Simulation summary

Ag₂CdGeSSe₃ in Aem2 by DFT-HSE06 -> energy relative to the Cm order 0.620 meV/atom
CuGaSi$_2$O$_6$ in R3, at 20 GPa by DFT-HSE06 -> calculated smallest direct gap 3.536 eV
MgLa$_2$ in I4/mmm by mBEEF -> volume 32.3 Å³ per atom
Ca$_2$MoO$_5$ in C2 by DFT-HSE06 -> calculated smallest direct gap 4.574 eV